HSE06 on r²SCAN geometries run on amorphous InGaZnO_x (In/Ga/Zn molar ratio 3/2/1), In atom (bonded to 5 O; to 6 O without the defect; 3.99 Å from the defect) at interstitial H (charge -1; as H on metal; nearest metals In at 1.8 Å, Zn at 2.1 Å, Ga at 2.7 Å, Zn at 3.1 Å and Ga at 3.5 Å) (remark: such values missed their lab check, which had only other elements; a learned potential made the glass; usually not the lowest form at this charge) finished: ¹¹⁵In nuclear quadrupole coupling constant (C_Q) = 227 MHz
DFT-r2SCAN run on ZB gallium arsenide, As-site vacancy complexed with a C substitutional on As (V_As–C_As), total magnetic moment 1 μB for q = +1 and 0 μB for q = 0 (remark: one charge is never the lowest (negative U); one charge would lose its carrier to a band; from an extrapolated curve; such values missed their lab check) finished: relaxation energy in charge state +1, from the equilibrium geometry of charge state 0 = 0.61 eV
DFT-HSE06 run on rutile germanium dioxide in P4₂/mnm, tetragonal, Ir substitutional on Ge (Ir_Ge), charge 0, spin 1/2, about D2h symmetry, nucleus: O with 2 Ge at 1.86 to 1.89 Å and 1 Ir at 1.97 Å, 1.97 Å from the atom with the most spin, mean of 4 alike finished: ¹⁷O isotropic hyperfine coupling constant = -3.02 MHz, anisotropic ¹⁷O hyperfine coupling constant b (A∥ = a + 2b) = -5.99 MHz, ¹⁷O quadrupolar coupling constant CQ = 8.28 MHz, electric field gradient asymmetry parameter = 0.14, site spin magnetisation (Voronoi-cell integration) = 0.031 electrons, atomic p spin population ρp (PAW sphere) = 0.023 electrons
DFT-HSE06 run on sinoite (disilicon dinitride oxide), Ni substitutional on Si (Ni_Si), total magnetic moment 3 μB for q = -1 and 2 μB for q = -2 finished: (2−/1−) CTL above the VBM = 3.37 eV, (2−/1−) CTL below the CBM = 3.23 eV
r²SCAN+rVV10 run on one N atom on free-standing bicrystalline graphene with a 21.8° misorientation (pentagon-heptagon tilt boundary), at the landing position (remark: bonds of the sheet break open) finished: distance along the surface normal from the sheet mid-plane = 1.04 angstrom, partial charge on N (Bader) = -1.14 e, magnetic moment in the PAW sphere of N = 0.41 Bohr magnetons, minimum interatomic distance d_min between guest nitrogen and the sheet's carbon = 1.35 angstrom, maximum displacement d_max of any atom in the sheet = 1.06 angstrom, M_tot (spin) = 1 Bohr magnetons
r²SCAN+rVV10 run on P42/nmc-phase ZrO₂ whose cation sites are 6.25% Al and whose anion sites are 3.12% H, no applied stress, one SQS realization with cell contents Zr₃₀Al₂O₆₂H₂ (remark: this method missed its lab check) finished: mean static dielectric constant at fixed strain = 40.4, smallest principal component of the clamped static dielectric tensor = 18.2, intermediate principal value of the clamped static dielectric tensor = 41.3, largest principal static εr at constant strain = 61.6
DFT-r2SCAN run on alpha-alumina in R3̄c, rhombohedral, N in an interstitial position (Nᵢ), total magnetic moment 1 μB for q = +2 and 2 μB for q = +1 (remark: the same atoms are lower as another defect) finished: configuration coordinate displacement ΔQ for the +2/+1 transition = 3.56 amu^½ Å, largest atom displacement on changing charge state, +2/+1 = 0.57 angstrom
RPBE on rescaled rev-vdW-DF2 geometries run on Nb in place of one Mo atom in the top plane of the Mo(100) surface (remark: the same calculation in rev-vdW-DF2 missed its lab check on pure metals; a whole plane shifted sideways, so it may depend on the slab's size) finished: ΔE_sub (Nb from Nb(s), Mo to Mo(s)) = -0.47 eV, segregation energy relative to the equivalent site 4.6 Å below the surface (negative if this site is favored) = -0.26 eV
r²SCAN+rVV10 run on otherwise clean InAs(110), reaction Ga(CH3)2* → GaCH3* + CH3* (decomposition of an adsorbed fragment; the group's CH3 moves to a surface In atom that is bonded to its site, and its Ga atom bonds to a surface As atom that is two bonds from its site) at two bonded surface atoms (In-CH3 and As-Ga(CH3)2), 1.57 nm² cell finished: formed C-In bond length in the final state (FS) = 2.17 angstrom, formed Ga-As bond length in the final state (FS) = 2.48 angstrom
DFT-HSE06 run on zirconium silicate in I4₁/amd, tetragonal, P substitutional on Si complexed with a F substitutional on O (P_Si–F_O), net charge +1, electron spin 1/2, roughly Cs local symmetry (remark: this charge is never the stable one) finished: combined contribution of all fluorine atoms to the net spin magnetisation = 0.00 electrons, combined contribution of all oxygen atoms to the net spin magnetisation = 0.45 electrons, combined contribution of all phosphorus atoms to the net spin magnetisation = 0.50 electrons, combined contribution of all silicon atoms to the net spin magnetisation = 0.02 electrons, combined contribution of all zirconium atoms to the net spin magnetisation = 0.03 electrons
DFT-HSE06 run on zinc-blende ZnS in F4̄3m, cubic, Au substitutional on Zn (Au_Zn), total magnetic moment 2 μB for q = +1 and 1 μB for q = 0 (remark: from an extrapolated curve; such barriers missed their lab check, and real ones can be far lower) finished: classical h⁺ capture barrier (CCD curve crossing, q_initial = 0) = 0.00 eV
ωB97M-V//r²SCAN+rVV10 run on amorphous AlOF, ligand transfer F* + AlCl3 → Cl* + AlFCl2, which hands Cl to a top Al atom (originally bonded to 4 F and 2 O), 1.39 nm² cell (remark: not checked against measurements; one site of one small amorphous model; the starting site has a lower form) finished: energy of the lowest-energy bound state located relative to the separated reactants = -2.32 eV, reaction energy from the strongest-bound state located to the separated products = 2.37 eV
HSE06 on r²SCAN geometries run on non-crystalline In-Ga oxide of metal composition In:Ga = 3:1, O atom (bonded to 4 In; 2.77 Å from the defect) at an O vacancy (charge 0; the missing O was bonded to 4 In; nearest metals In at 1.8 Å, In at 2.0 Å, In at 2.4 Å, In at 2.6 Å and In at 3.3 Å) (remark: such values missed their lab check; a learned potential made the glass; it may ionize in a larger cell) finished: NQCC C_Q for ¹⁷O = 3.21 MHz
r²SCAN+rVV10 run on In(CH3)3 adsorbed on the clean GaSb(110) surface, coverage 0.63 per nm², reacted: split into InC2H6 (on Sb) and CH3 (on Ga), 1 In-C bond opened finished: net Bader charge on the adsorbate's original atoms = -0.11 e, adsorbate-induced shift of the vacuum level = -0.34 eV
DFT-HSE06 run on zinc-blende InP in F-43m, P on In's site, charge +1, spin 1/2, about C3v symmetry, nucleus: In with 4 P at 2.56 Å, 6.46 Å from the atom with the most spin, mean of 3 alike (remark: its structure isn't quite that of the measured centre) finished: site spin magnetisation (Voronoi-cell integration) = 0.006 electrons, s-projected spin magnetization within the atom's PAW sphere = 0.002 electrons, atomic p spin population ρp (PAW sphere) = 0.004 electrons, d-projected spin magnetization within the atom's PAW sphere = 0.001 electrons
r²SCAN+rVV10 run on Nb_6 cluster on α-cristobalite SiO₂(101) (2.4 OSiMe3/nm², 2.4 OH/nm²), lowest total energy among the structures sampled, no cluster-surface reaction (remark: this method missed its lab check; an atom lies within the surface; may include a change of the surface itself; rests on an intact structure that is metastable against reacting with the surface) finished: energy released per atom when isolated adatoms aggregate into the cluster (positive if exothermic) = 3.04 eV
HSEsol run on wurtzite gallium nitride in P6₃mc, hexagonal, Cd substitutional on Ga complexed with a Ca substitutional on Ga (Cd_Ga–Ca_Ga), minimum-energy configuration at every charge state (remark: not checked against measurements) finished: V_rel (q = -1, EF = VBM) = 18.6 Å^3, Ω_rel for q = -1 with EF at the conduction-band minimum = 12.7 Å^3, gradient of formation energy against tensile biaxial strain, (001) plane, charge -1, p-type limit (EF at VBM) = -407 meV/%, strain derivative of the defect formation energy for uniaxial stress along [100] (tensile strain positive), charge state -1, EF at the VBM, minimum over defect orientations = -138 meV/%, upper limit over orientations of the formation energy vs. tensile strain slope, uniaxial stress along [100], charge -1, Fermi energy at the valence band edge = -136 meV/%
HSE06 on r²SCAN geometries run on non-crystalline Ga-Zn oxide of metal composition Ga:Zn = 2:1, Zn atom (bonded to 3 O and 1 H; to 4 O without the defect; 1.69 Å from the defect) at an O vacancy holding one H (charge +1; as H on metal; the missing O was bonded to 2 Ga and 1 Zn; nearest metals Zn at 1.7 Å, Ga at 1.8 Å, Ga at 3.1 Å, Ga at 3.3 Å and Ga at 3.3 Å) (remark: such values missed their lab check; a learned potential made the glass; the sign means little, as η is near 1) finished: ⁶⁷Zn quadrupolar coupling constant C_Q = 12.5 MHz
ωB97X-D3(BJ) run on gas-phase reaction SiF(CH₃)₃ + HF → SiF₂(CH₃)₂ + CH₄ finished: molar reaction entropy ΔrS at T = 298 K and p = 1 bar = -1.2 J/(mol K), ΔZPE of reaction = 4.5 kJ/mol
LAK ΔSCF on r²SCAN geometries run on Ti₃AlC–monoclinic HfO₂–Ti₃AlC junction with all three layers (001)-oriented, added Cl atom (bonded to 5 Ti at 2.31 to 2.40 Å; 0.8 Å into the electrode from the electrode's outer plane) at Cl on C's site (0.8 Å into the electrode from the electrode's outer plane) in a stack (remark: atoms' shifts narrowly missed their lab check; one small model of the interface; includes a wider rearrangement of the stack; the stack's own moments are left out) finished: Cl 2p3/2 BE (vs. EF, calibrated to one measured line) = 200.76 eV
DFT-HSE06 run on monoclinic hafnium oxide, Cu in an interstitial position complexed with an In substitutional on Hf (Cuᵢ–In_Hf), charge +1, spin 1/2, about C1 symmetry, nucleus: O with 1 Cu at 1.90 Å, 2 Hf at 2.09 to 2.17 Å and 1 In at 2.25 Å, 1.9 Å from the atom with the most spin finished: ¹⁷O isotropic hyperfine coupling constant = -34.1 MHz, anisotropic ¹⁷O hyperfine coupling constant b (A∥ = a + 2b) = -16.5 MHz, ¹⁷O quadrupolar coupling constant CQ = -3.21 MHz, electric field gradient asymmetry parameter = 0.43, site spin magnetisation (Voronoi-cell integration) = 0.090 electrons, s-projected spin magnetization within the atom's PAW sphere = 0.004 electrons
DFT-r2SCAN run on Be_i in amorphous Ta₄N, initial guess: largest voids, structure relaxed, mean across sites (remark: this method missed its lab check; a learned potential made the glass; single hops understate the barrier to diffusion) finished: minimum migration energy for one hop = 1.98 eV, E_sol at the saddle point of the easiest hop, referenced to bulk Be = 1.22 eV
rev-vdW-DF2 run on bare WC(0001), ending in W, ordered monolayer of the phosphonic acid C18H39O3P (R-PO(OH)2 → RPO3H* + ½ H2, R = octadecyl), areal density 4.55 nm⁻², 1-molecule supercell (remark: this kind of calculation missed its lab check; such changes were mostly too negative) finished: work function change upon coating = -2.90 eV
DFT-r2SCAN run on amorphous InGaZnO_x (In/Ga/Zn molar ratio 2/3/1), In atom (bonded to 5 O at 2.01 to 2.58 Å), defect-free, melt-quenched sample 8 (remark: such values missed their lab check, which had only other elements; a learned potential made the glass) finished: ¹¹⁵In nuclear quadrupole coupling constant (C_Q) = -288 MHz, quadrupolar asymmetry parameter ηQ = 0.52